Compound, Space group, Functional, Remark, Result
CoFe2Rh6Zr3, C2/m, PBEsol, not the ground state; without LO-TO splitting, highest phonon wavenumber at q = 0 (without LO–TO splitting) 246 cm-1
GaZrCa, P4/nmm, PBEsol, -, N(E) within ~0.2 eV of EF 0.792 states/eV per atom; Voigt–Reuss–Hill shear modulus 23.84 GPa; aggregate Young's modulus Y (VRH) 61.88 GPa; elastic stiffness coefficient c11 84.71 GPa; elastic stiffness coefficient c12 22.27 GPa; elastic stiffness coefficient c13 41.86 GPa
La2Pb2SO3Cl2, Pm, HSE06, -, average bond length from O to its 4 closest atoms 2.450 Å; average bond length from S to its 4 closest atoms 2.809 Å
InHg2CuTe4, Cm, HISS, -, electron band mass 0.07 m₀